Computed values

Calculations on CaGa$_4$O$_7$ in No. 15 with EV93 yield a calculated energy gap of 3.18 eV.